DFT results

Ni3Pt4TiSi8 (Pm, No. 6), point defect Au_Pt (site 2 of 4), 1 in 8 / DFT-r2SCAN / mean density of states in a window of roughly ±0.4 eV centred on EF 0.392 states/eV per atom
ZrTi5NbN7 (Cm), Se substituting for N (site 1 of 7), 1 in 21 / DFT-HSE06 / ΔE_sub 4.20 eV
HgNaPS4 (I-4, No. 82) / PET-OMat-S (machine-learned potential) / lowest zone-center optical phonon frequency (negative if imaginary) 21.82 cm^-1
Ga2Ba2O5 (C2/m, No. 12) / DFT-HSE06 / E_form -2.33 eV atom⁻¹
TlYGeBr6 (P312, No. 149), (11-20) face, 7.2 Å film / mBEEF / conduction band minimum below the vacuum level 3.29 eV
Ti5Ru3 (P4/mmm), (110) surface, 4.3 Å film / SOGGA / vacuum work function 4.23 eV
Bi2In3SbTe9, sheet / HISS (remark: doubtful) / conduction band minimum below the vacuum level 5.03 eV
HgNa4P2 (R-3m, No. 166), (11-20) face, 9.9 Å film / MACE-MPA-0 (machine-learned potential) / surface energy σ 0.42 J/m^2
AlZn2AgSc4 (R-3m, No. 166) / r²SCAN+SOC / mean density of states in a window of roughly ±0.2 eV centred on EF 0.653 states/eV per atom
PtTi2Si2 (P4/mbm, No. 127) / BLYP (remark: doubtful: it includes the strain energy of another functional's geometry) / E_form -0.68 eV atom⁻¹
V4NiGa (Cmmm), (010) surface, 6.2 Å film / DFT (LDA) (remark: doubtful: it includes the strain energy of another functional's geometry) / surface energy σ 3.72 J/m^2
AgAu (Pmma, No. 51), (110) face, 12.2 Å film / v2-sregTM / vacuum work function 4.65 eV
KClF6 (R-3, No. 148) / DFT-PBEsol / calculated E_gap 3.39 eV
AsP (P3m1, No. 156), point defect v_P^{0}, 36-atom cell, As-rich / SevenNet-l3i5 (machine-learned potential) (remark: doubtful: it includes the strain energy of another functional's geometry) / ΔEf 1.19 eV
GaAlSbAs (Cmmm, No. 65) / mBJ / average electron effective mass 0.12 m₀
ZnAuPdMg (F-43m, No. 216), (110) face, 13.3 Å film / DFT-HSE06 / mean density of states in a window of roughly ±0.2 eV centred on EF 0.337 states/eV per atom
ZnAgHf (P-6m2, No. 187), (11-20) face, 9.0 Å film / DFT-r2SCAN / surface energy σ 1.67 J/m^2
TaHf2SSe5 (Cm, No. 8) / rVV10 / B0 39 GPa
CuGe2As3 (Imm2, No. 44) / PET-OMat-S (machine-learned potential) / V/N 22.9 Å^3/atom
InBi2S4Cl (C2/m, No. 12), (010) face, 3.9 Å film / DFT-HSE06 / ionization potential (IP) 7.09 eV
MnAgO4 (P2_1/c, No. 14), (010) face, 12.5 Å film / DFT-HSE06 / surface energy σ 0.13 J/m^2
Al2Ga6N5As3 (P1, No. 1), point defect H_i^{0}, 32-atom cell, from the pure elements / r²SCAN-L (remark: doubtful: it includes the strain energy of another functional's geometry) / ΔEf 0.59 eV
hexagonal diamond Si (P6_3/mmc, No. 194), point defect Au_Si, 1 in 48 / r²SCANh / net spin magnetic moment per cell 1 μB / largest on-site spin moment 0.079 μB
CuPtBa2Sb2 (P-6m2, No. 187), point defect Ge_Sb (next to 3 Pt), 1 in 8 / HISS / mean density of states in a window of roughly ±0.4 eV centred on EF 0.258 states/eV per atom
fcc Ag / r²SCAN+D3(BJ) (remark: doubtful) / mean density of states in a window of roughly ±0.4 eV centred on EF 0.279 states/eV per atom
SnAg2S2Te (Cmc2_1, No. 36), (100) face, 18.4 Å film / HISS / calculated smallest direct gap 2.040 eV
Ni2V3 (I4/mmm, No. 139) / SCAN+rVV10 / mean density of states in a window of roughly ±0.2 eV centred on EF 0.874 states/eV per atom
Rh2V (Pnma, No. 62), (100) face, 10.3 Å film / DFT-HSE06 / vacuum work function 4.36 eV
PtSnS2Te2 (Imm2, No. 44), (010) face, 7.8 Å film / DFT-r2SCAN / mean nearest-neighbour distance 2.537 Å / slab thickness between the outermost nuclei 7.364 Å / separation of the closest pair of atoms 2.430 Å
GaLiK2As2 (Cmce, No. 64), (110) face, 14.4 Å film / DFT-PBEsol / surface energy σ 0.46 J/m^2
NiRhLaSi2 (P4/nmm, No. 129), (100) face, 6.1 Å film / DFT-PBEsol / vacuum work function 3.92 eV
NbTaTi2O8 (Immm, No. 71), (001) face, 10.1 Å film / DFT-HSE06 / calculated E_gap 0.00 eV